Calculated properties

Task: estimate the result of a mean-field microkinetic model on RPBE//rev-vdW-DF2 (worse than guessing on published processes) for thermal ALD of MoSi2 on Si-terminated hexagonal MoSi2(10-11) from MoH2Cp2, then Si2H6 (doses: 10 Pa for 2 s then 100 Pa for 10 s, with 5 s purges) (remark: this model missed its lab check; growth from the precursor alone may be false; the model has no sink for the precursor's carbon, so any that stays limits growth; saturation is unsure, as dense layers rebuild the surface; no growth of MoSi2; that may be false, as this functional puts deposition too far uphill).
Answer: net Mo gain per ALD cycle at a substrate temperature of 400 °C 0.00 atoms/nm² and net Si gain per ALD cycle at a substrate temperature of 400 °C 0.0079 atoms/nm²